DFT results

K6ZnSe4 (potassium zinc selenide) (P63mc) ((0001) biaxial strain, ε = -1.5%) was studied in r²SCAN (remark: doubtful), where its hole conductivity effective mass (directional harmonic mean) equals 1.342 mₑ. Within BLYP+D3, Ga3AlN4 (gallium aluminum nitride) (P3m1) is found to have a hole conductivity effective mass (directional harmonic mean) of 0.544 mₑ.